HSE06 + SOC run on InxAl1−xAs (x = 0.0625)–GaAs1−xSbx (x = 0.3125) heterointerface, (001) orientation, at the in-plane lattice constant of GaAs finished: CBO (second layer relative to the first layer) = -0.027 eV, VBO (first layer relative to the second layer) = -0.987 eV, calculated energy gap of the first layer = 1.923 eV, calculated energy gap of the second layer = 0.909 eV
a dielectric-dependent hybrid + SOC run on KxAg1−xTaO3 (x = 0.5)–strontium stannate heterointerface, (001) orientation, at the in-plane lattice constant of K0.5Ag0.5TaO3 (remark: this method failed a lab check: barrier for electrons) finished: CBO (second layer relative to the first layer) = 0.150 eV
HSE06 + SOC run on Si0.0625Ge0.9375/Si on Si(001) finished: CBO (second layer relative to the first layer) = -0.360 eV, VBO (first layer relative to the second layer) = 0.984 eV, calculated energy gap of the first layer = 0.498 eV, calculated energy gap of the second layer = 1.123 eV
a dielectric-dependent hybrid + SOC run on β-Al1.25In0.5Ga0.25O3–β-AlGaO3 heterointerface, (001) orientation, at the in-plane lattice constant of β-Ga2O3 finished: CBO (second layer relative to the first layer) = 0.444 eV, calculated energy gap of the first layer = 5.597 eV, calculated energy gap of the second layer = 6.044 eV
HSE06 + SOC run on magnesium telluride–HgxMg1−xTe (x = 0.3125) heterointerface, (110) orientation, at the in-plane lattice constant of CdTe finished: CBO (second layer relative to the first layer) = -0.906 eV, VBO (first layer relative to the second layer) = -0.428 eV, calculated energy gap of the first layer = 2.891 eV, calculated energy gap of the second layer = 1.557 eV
HSE06 + SOC run on Si0.90625Ge0.03125Sn0.0625/Si0.28125Ge0.71875 on Si(001) finished: CBO (second layer relative to the first layer) = 0.275 eV, VBO (first layer relative to the second layer) = -0.474 eV, calculated energy gap of the first layer = 0.829 eV, calculated energy gap of the second layer = 0.630 eV
HSE06 + SOC run on Al0.1875Ga0.8125As0.125Sb0.875–GaAs1−xSbx (x = 0.9375) heterointerface, (001) orientation, at the in-plane lattice constant of InAs finished: CBO (second layer relative to the first layer) = -0.089 eV, VBO (first layer relative to the second layer) = -0.100 eV, calculated energy gap of the first layer = 0.737 eV, calculated energy gap of the second layer = 0.548 eV
a dielectric-dependent hybrid + SOC run on KNbxSb1−xO3 (x = 0.25)–lanthanum gallate heterointerface, (001) orientation, at the in-plane lattice constant of SrTiO3 (remark: this method failed a lab check: barrier for electrons) finished: CBO (second layer relative to the first layer) = 2.754 eV
a dielectric-dependent hybrid + SOC run on Sr0.5Pb0.5HfO3/BiScO3 on SrSn0.75Ti0.25O3(001) (remark: this method failed a lab check: barrier for electrons) finished: CBO (second layer relative to the first layer) = -0.683 eV
a dielectric-dependent hybrid + SOC run on β-Al0.5Ga1.5O3/β-Al1.25Ga0.75O3 on β-Ga2O3(010) finished: CBO (second layer relative to the first layer) = 0.795 eV, calculated energy gap of the first layer = 5.440 eV, calculated energy gap of the second layer = 6.367 eV
HSE06 + SOC run on In0.75Ga0.25As0.1875P0.8125–InxGa1−xP (x = 0.875) heterointerface, (001) orientation, at the in-plane lattice constant of InP finished: CBO (second layer relative to the first layer) = 0.034 eV, VBO (first layer relative to the second layer) = 0.119 eV, calculated energy gap of the first layer = 1.193 eV, calculated energy gap of the second layer = 1.345 eV
HSE06 + SOC run on In0.6875Al0.3125As0.75Sb0.25–indium arsenide heterointerface, (001) orientation, at the in-plane lattice constant of InAs finished: CBO (second layer relative to the first layer) = -0.453 eV, VBO (first layer relative to the second layer) = 0.113 eV, calculated energy gap of the first layer = 0.640 eV, calculated energy gap of the second layer = 0.300 eV